r2SCAN+D3(BJ)-ATM predicts that triclinic C$_{7}$H$_{5}$Br$_{2}$NO$_{2}$ (P$\bar{1}$) (2 GPa) has a hole mass (harmonic mean over directions) of 2.358 m_e.
LAK predicts that rhombohedral SrAl$_{2}$ZrO$_{6}$ (strontium aluminum zirconium oxide) (R32) (remark: doubtful) has a hole mass (harmonic mean over directions) of 1.787 m_e.
DFT (r2SCAN) predicts that monoclinic Zn$_{2}$Ge$_{2}$As$_{3}$P (C2) has a hole mass (harmonic mean over directions) of 0.136 m_e.
r2SCAN+D3(BJ) gives monoclinic C$_{16}$H$_{8}$Br$_{2}$As$_{2}$O$_{2}$ (P2$_{1}$/c) (remark: doubtful: the cells may differ in a second way, such as a distortion that only some of them made, so their differences needn't come from the stated change) a hole mass (harmonic mean over directions) of 0.547 m_e.
DFT (PBEsol) gives PtZnC4N4 (P42/mcm) (at 3 GPa) a hole mass (harmonic mean over directions) of 7.999 m_e.
GLLB-SC predicts that triclinic Li$_{2}$ZnBr$_{2}$I$_{2}$ (P1) has a hole mass (harmonic mean over directions) of 1.335 m_e.
TASK predicts that monoclinic Li$_{2}$InGaSe$_{2}$Te$_{2}$ (C2) has a hole mass (harmonic mean over directions) of 0.492 m_e.
HLE16 gives tetragonal Zr$_{3}$Pd$_{4}$Sb$_{4}$ (zirconium palladium antimonide) (I$\bar{4}$2m) (remark: doubtful) a hole mass (harmonic mean over directions) of 0.808 m_e.
MGGAC predicts that monoclinic BiCrCl$_{6}$ (bismuth chromium chloride) (C2) (lattice parameters set to BiCrBr$_{6}$ values) (remark: doubtful) has a hole mass (harmonic mean over directions) of 4.712 m_e.
DFT (PBEsol) gives Cs4ZnCdSb2H2 (Pm) (+0.5% uniaxial strain along [001]) (remark: doubtful) a hole mass (harmonic mean over directions) of 0.385 m_e.
DFT (PBEsol) gives monoclinic MgSbTe$_{2}$Cl (C2/m) a hole mass (harmonic mean over directions) of 0.477 m_e, a shear modulus (Hill average) of 15.05 GPa, a Young's modulus (Hill average) of 37.76 GPa, a Poisson's ratio (Hill average) of 0.254 and a longitudinal speed of sound in a polycrystal of 3.059 km/s.
DFT (r2SCAN) gives rhombohedral KLi$_{3}$S$_{2}$ (potassium lithium sulfide) (R$\bar{3}$m) a hole mass (harmonic mean over directions) of 1.269 m_e.
DFT (r2SCAN) predicts that monoclinic Be$_{2}$Ge$_{2}$P$_{3}$Sb (C2) has a hole mass (harmonic mean over directions) of 0.207 m_e, a shear modulus (Hill average) of 61.34 GPa, a Young's modulus (Hill average) of 146.8 GPa, a Poisson's ratio (Hill average) of 0.197 and a longitudinal speed of sound in a polycrystal of 6.311 km/s.
rVV10 predicts that C8H22N2O20 (P-1) (remark: doubtful) has a hole mass (harmonic mean over directions) of 8.608 m_e.
DFT (PBEsol) gives orthorhombic Zn$_{2}$AsN$_{3}$ (Cmc2$_{1}$) a hole mass (harmonic mean over directions) of 0.917 m_e.
DFT (LDA) gives MoSe2 (P-6m2) (at 1.5 GPa) a hole mass (harmonic mean over directions) of 1.282 m_e and a median energy of the optical transitions of 3.743 eV. Measurements on MoSe2 (phase not stated) find a hole mass of 0.75 m_e (monolayer, spin-resolved, heavier of two spin-split valence bands).
DFT (LDA) gives orthorhombic nitrogen (N) (Immm) (6 GPa) (remark: doubtful) a hole mass (harmonic mean over directions) of 2.827 m_e.
r2SCAN+D3(BJ) predicts that tetragonal Cu$_{2}$HgSiS$_{4}$ (I$\bar{4}$2m) has a hole mass (harmonic mean over directions) of 0.528 m_e.
mTASK gives orthorhombic PbMg$_{2}$Se$_{2}$Te (Immm) (+2.25% [001] uniaxial strain, lateral dimensions fixed) a hole mass (harmonic mean over directions) of 0.152 m_e.
DFT (PBEsol) predicts that Y2ScAlN4 (Pmmm) has a hole mass (harmonic mean over directions) of 0.304 m_e.
rVV10 predicts that triclinic C$_{16}$H$_{20}$S$_{2}$ (P$\bar{1}$) (remark: doubtful) has a hole mass (harmonic mean over directions) of 3.064 m_e.
MVS gives monoclinic GaNBr (C2/m) a hole mass (harmonic mean over directions) of 0.632 m_e.
LMBJ gives orthorhombic Cs$_{2}$Ag$_{2}$HfSe$_{4}$ (cesium silver hafnium selenide) (C222) a hole mass (harmonic mean over directions) of 0.953 m_e.
DFT (LDA) gives monoclinic C$_{6}$ClI$_{2}$N$_{3}$O$_{6}$ (C2) (remark: doubtful) a hole mass (harmonic mean over directions) of 2.433 m_e.
LAK predicts that orthorhombic silver dicyanamide (AgC$_{2}$N$_{3}$) (Cmcm) (remark: doubtful) has a hole mass (harmonic mean over directions) of 1.118 m_e.
DFT (r2SCAN) gives tetragonal Ag$_{2}$MgSnS$_{4}$ (silver magnesium tin sulfide) (I$\bar{4}$2m) a hole mass (harmonic mean over directions) of 0.470 m_e.
mBJ gives ferroelectric orthorhombic hafnia (uniaxial strain ε = -1.5% along [001]) a hole mass (harmonic mean over directions) of 2.117 m_e.
r2SCAN-L predicts that rhombohedral Li$_{2}$CaPbCl$_{6}$ (lithium calcium lead chloride) (R3) (uniaxial strain ε = -1.5% along [0001]) (remark: doubtful) has a hole mass (harmonic mean over directions) of 2.852 m_e.
DFT (PBEsol) gives rhombohedral La$_{4}$Ti$_{3}$O$_{12}$ (lanthanum titanium oxide) (R$\bar{3}$) a hole mass (harmonic mean over directions) of 1.250 m_e.
r2SCAN+rVV10 gives orthorhombic Li$_{2}$SrPH (Cmcm) a hole mass (harmonic mean over directions) of 0.472 m_e.
DFT (PBEsol) predicts that monoclinic C$_{3}$H$_{9}$Br$_{2}$ITe (C2/c) (remark: doubtful) has a hole mass (harmonic mean over directions) of 5.061 m_e.
WC gives Li2O (P42/mnm) a hole mass (harmonic mean over directions) of 1.563 m_e.